Simulation summary

At the HSE level, a Si dangling bond (backed by three C) with added SH near the interface of Al2O3 on 4H-SiC(0001) (0.9 Å into the 4H-SiC from interface 1, the Si face, (0001), of 4H-SiC against Al2O3) (remark: one site in one model; a metastable level; a lower structure may be missing; the passivant also bonds to other atoms; the passivant doesn't stay bonded at the defect; the defect moves or rebonds away from this site; its depth differs with its charge; this method missed its lab check) shows a thermodynamic transition level ε(+2/+1) relative to the 4H-SiC valence band maximum of 0.72 eV. At the HISS level, interstitial C near the interface of SiO2 on 4H-SiC(1-100) (1.2 Å into the amorphous SiO2 from interface 2, bonded to 1 C + 3 Si at charge +2, bonded to 4 Si at charge -2) (remark: one site in one model; includes a wider rearrangement of the stack; its rebonding leaves an atom further out short of a bond; the defect moves or rebonds away from this site; its depth differs with its charge; the same calculation in HSE06 missed its lab check) shows a thermodynamic transition level ε(+2/+1) relative to the 4H-SiC valence band maximum of 0.15 eV.